Simulation summary

wurtzite AlN [P63mc], Hf on Al's site next to Si on Al's site, charge -1, spin 1/2, about Cs symmetry, nucleus: Al with 4 N at 1.88 to 1.90 Å, 5.5 Å from the atom with the most spin, mean of 2 alike | r2SCAN on HSE06 geometries (remark: the isotropic part lacks core polarization) | ²⁷Al isotropic hyperfine coupling constant 6.94 MHz | ²⁷Al dipolar hyperfine coupling b (A∥ = a_iso + 2b) 0.47 MHz
monoclinic HfO2 [P2_1/c], oxygen-site vacancy paired with barium at the hafnium position, charge -3, spin 1/2, on the O site with 3 Hf at a mean 2.08 Å, about C1 symmetry, nucleus: O with 4 Hf at 2.13 to 2.23 Å, 5.32 Å from the atom with the most spin | HSE06 | integrated p spin density inside the atomic PAW sphere 0.003 electrons
freestanding (010)-oriented nonpolar Pbcn ZrO2 thin film with a thickness of 6 cation layers, indexed on a 5.0 × 5.6 × 5.2 Å cell, with 2 H2O taken up on each face per 26 Å² cell | r2SCAN+rVV10 (remark: not checked against measurements; the Pbcn crystal isn't quite a minimum; it may have no barrier to the lower form; only metastable) | ⟨M–O⟩ bond length of 2-coordinated surface O atoms 2.00 angstrom | mean net Bader charge of surface O coordinated to 2 metal atoms -1.28 e | ⟨M–O⟩ bond length of 3-coordinated surface O atoms 2.13 angstrom | mean net Bader charge of surface O coordinated to 3 metal atoms -1.35 e | mean OH–cation bond distance for surface OH with 1 cation neighbour 2.12 angstrom | avg. OH Bader charge (at the surface, bound to 1 cation) -0.71 e
added argon atom in amorphous WSi2, mean over cells, without zero-point energy | r²SCAN (remark: not checked against measurements; a site's energy may be too low, if the glass itself settled; a cell of the glass isn't fully settled; the settled glass's own saddles weren't calculated, which makes the barrier unsure; a most stable site has a host atom moved to another place, and a lower one may have been missed; the chain of hops may not join up in DFT; for H in metallic glasses such barriers are mostly above the measured ones; a learned potential made the glass) | diffusion activation energy ED 4.79 eV
CH2C(C)CH2(ads) → CH2CC(ads) + CH2(ads) on Ni2Al3(10-11) with Al termination | rev-vdW-DF2 | r‡(C–C), breaking bond 2.24 angstrom | abs(ν_imag) at the TS, rigid slab 273 1/cm | transition-state net Bader charge of the adsorbate -3.19 e | ZPE correction to Ea,fwd -0.11 eV
Zr [P6_3/mmc], Li in solid solution | optB86b-vdW on r2SCAN geometries (remark: the same calculation in r2SCAN missed its lab check) | activation energy for interstitial diffusion at equilibrium, referenced to the most stable site 1.80 eV
Ge(100)-2×1 with the dangling bond of every dimer atom saturated by one H, etch step (*Ge)2GeBr2 + HBr(g) → (*Ge)GeBr3 + *GeH (HBr breaking the Ge-Ge back bond; once the site has reacted with 1 HBr), 1.28 nm² cell | HSE06-D3(BJ)//r2SCAN+rVV10 (remark: its k-points omit Γ, so the gap may be too wide) | calculated electronic gap of the starting thin slab model, counting surface states 1.85 eV | vacuum-aligned HOMO level of the starting slab -5.42 eV | vacuum-referenced lowest unoccupied eigenvalue of the slab prior to the step -3.57 eV | calculated gap between the highest occupied and lowest unoccupied levels of the thin slab, surface states included, after the step and loss of any gaseous product 1.73 eV | highest occupied energy level of the slab relative to vacuum after the reaction step and removal of any gaseous product -5.65 eV | vacuum-referenced energy of the slab's lowest unoccupied state after reaction and desorption of any volatile product -3.92 eV
cubic diamond (C), technetium substitutional, charge +1, spin 1, about Td symmetry, nucleus: C with 4 C at 1.54 to 1.56 Å, 2.96 Å from the atom with the most spin, mean of 12 alike | HSE06 | A(¹³C) principal value (smallest in magnitude) 0.54 MHz | intermediate-magnitude principal value of the ¹³C hyperfine tensor -1.52 MHz | ¹³C hyperfine principal value Azz (largest in magnitude) -1.62 MHz | part of the ¹³C hyperfine constant a_iso due to core-electron spin polarization 0.13 MHz